First-principles data

compound	case	method	remark	harmonic frequency ω [cm⁻¹]
amorphous SiO2 with 4.1 OH per nm²	band of the O-H stretch of weakly hydrogen-bonded OH bonded to Si (one mode per cell) at the reacting site after the step O-H* + O-MoOCl3* → (O)2MoOCl2* + HCl (earlier: MoOCl4 binds at O-H and loses Cl as HCl), 1.5 nm² cell	PBEsol	such values missed their lab check in r2SCAN+rVV10; one small patch, and a learned potential made the glass; another conformer than in r2SCAN+rVV10; the product may have lower forms	3327
(2×2)-O/Ru(0001), 0.25 ML in hcp hollow sites	gain peak (mostly the antisymmetric C-H stretch of CH3 bonded to N; the higher in wavenumber of 2 such) in the infrared difference spectrum (after less before, reacting groups only, field normal to the surface, 20 cm-1 line width) of the step Ti(NMe2)4 → Ti(NMe2)3* + NMe2*, 1.0 nm² cell	r²SCAN+rVV10	such values missed their lab check in r2SCAN+rVV10; the product may have lower forms	3083